Crystal & Space group & System & Theory & Density of electronic states g(E) within roughly 0.2 eV on either side of the Fermi level [states/eV per atom] \\
\hline
(10-10)-oriented rhombohedral NbMo6 surface & R-3, no. 148 & 10.2-Å-thick slab & r2SCAN & 0.710 \\